With PBE, we obtain for orthorhombic nickel monoaluminide (NiAl) [Amm2, no. 38] (Pm starting geometry) a ρ of 5.709 g/cm^3, a mean nearest-neighbor separation of 2.467 Å, a unit cell dimension a of 3.550 Å, a lattice parameter b of 7.606 Å, a lattice parameter c of 7.383 Å and a minimum Ni–neighbor distance d_min of 2.357 Å. As measured, NiAl (Pm-3m) has a density of 5.88 g/cm³.

With PBEsol, we obtain for hexagonal AgC6 [P6/mmm, no. 191] a ρ of 3.167 g/cm^3, a mean nearest-neighbor separation of 1.689 Å, a unit cell dimension a of 4.246 Å and a mean Ag-site bond distance (CN = 12) of 3.336 Å.

With PBEsol, we obtain for NbW2 [Fmmm] a ρ of 15.74 g/cm^3, a mean nearest-neighbor separation of 2.724 Å, a unit cell dimension a of 3.181 Å, a lattice parameter b of 4.508 Å, a lattice parameter c of 13.55 Å and a mean Nb-site bond distance (CN = 8) of 2.775 Å.

With PBE, we obtain for orthorhombic CdP [Pbca, no. 61] a ρ of 5.402 g/cm^3, a mean nearest-neighbor separation of 2.401 Å, a unit cell dimension a of 5.857 Å, a lattice parameter b of 7.638 Å, a lattice parameter c of 7.883 Å and a mean P-site bond distance (CN = 5) of 2.607 Å.

Calculations on cubic zinc telluride (ZnTe) [F-43m, no. 216] with PBEsol yield a ρ of 5.736 g/cm^3, a mean nearest-neighbor separation of 2.628 Å, a unit cell dimension a of 6.068 Å and a mean Te-site bond distance (CN = 4) of 2.628 Å. Experimentally, it has a density of 5.636 g/cm³ (zincblende) and a = 6.104 Å (300 K).

Calculations on YGaAl2N4 [Pmmm] with PBEsol yield a ρ of 5.391 g/cm^3, a mean nearest-neighbor separation of 2.107 Å, a unit cell dimension a of 3.045 Å, a lattice parameter b of 4.484 Å, a lattice parameter c of 6.059 Å and a mean Ga-site bond distance (CN = 6) of 2.109 Å.

With rVV10, we obtain for InBN2 [P-6m2] a ρ of 4.254 g/cm^3, a mean nearest-neighbor separation of 1.893 Å, a unit cell dimension a of 3.279 Å, a lattice parameter c of 6.440 Å and a mean In-site bond distance (CN = 3) of 1.893 Å.

With PBE, we obtain for trigonal In2BAsSb2 [P3m1, no. 156] a ρ of 5.533 g/cm^3, a mean nearest-neighbor separation of 2.484 Å, a unit cell dimension a of 4.254 Å, a lattice parameter c of 10.70 Å and a mean B-site bond distance (CN = 4) of 2.433 Å.

With PBEsol, we obtain for tetragonal CsTlNb2O7 [P4/mmm, no. 123] a ρ of 6.229 g/cm^3, a mean nearest-neighbor separation of 2.109 Å, a unit cell dimension a of 3.844 Å, a lattice parameter c of 11.46 Å and a mean Tl-site bond distance (CN = 12) of 2.720 Å.

Calculations on SrZrRu6Si4 [P6/mmm] with PBEsol yield a ρ of 7.877 g/cm^3, a mean nearest-neighbor separation of 2.521 Å, a unit cell dimension a of 5.483 Å, a lattice parameter c of 7.268 Å and a mean Zr-site bond distance (CN = 20) of 3.273 Å.

Calculations on orthorhombic LuAP (LuAlO3) [Imma, no. 74] with r2SCAN yield a ρ of 8.355 g/cm^3, a mean nearest-neighbor separation of 1.946 Å, a unit cell dimension a of 5.167 Å, a lattice parameter b of 7.409 Å, a lattice parameter c of 5.190 Å and a mean Lu-site bond distance (CN = 12) of 2.619 Å. As measured, LuAlO3 (perovskite, Pnma) has a density of 8.34 g/cm³ (single crystal).

Calculations on monoclinic CoPt2NiAl4 [Pm, no. 6] with PBE yield a ρ of 9.099 g/cm^3, a mean nearest-neighbor separation of 2.468 Å, a unit cell dimension a of 5.210 Å, a lattice parameter b of 4.075 Å, a lattice parameter c of 5.293 Å and a conventional unit-cell parameter β of 90.32 degrees.

With PBE, we obtain for orthorhombic SrCaZr2O6 [Cmmm, no. 65] a ρ of 4.872 g/cm^3, a mean nearest-neighbor separation of 2.192 Å, a unit cell dimension a of 8.105 Å, a lattice parameter b of 8.174 Å, a lattice parameter c of 4.179 Å and a minimum Zr–neighbor distance d_min of 2.090 Å.

Calculations on tetragonal Ge2ZrTiO6 [P4mm, no. 99] with PBEsol yield a ρ of 4.852 g/cm^3, a mean nearest-neighbor separation of 1.950 Å, a unit cell dimension a of 5.433 Å, a lattice parameter c of 4.410 Å and a mean Ge-site bond distance (CN = 8) of 2.543 Å.

Calculations on Na2PbNP [P4/mmm] with PBE yield a ρ of 4.997 g/cm^3, a mean nearest-neighbor separation of 2.503 Å, a unit cell dimension a of 4.637 Å, a lattice parameter c of 4.608 Å and a mean Na-site bond distance (CN = 2) of 2.319 Å.

With PBEsol, we obtain for beta-magnesium arsenide a ρ of 3.522 g/cm^3, a mean nearest-neighbor separation of 2.665 Å, a unit cell dimension a of 4.260 Å, a lattice parameter c of 6.683 Å and a mean As-site bond distance (CN = 7) of 2.753 Å. Experimentally, Mg3As2 (P-3m1) has a = 4.26, c = 6.738 Å (hexagonal high-temperature modification). Experimentally, Mg3As2 (phase not stated) has a density of 3.15 g/cm³ (298 K).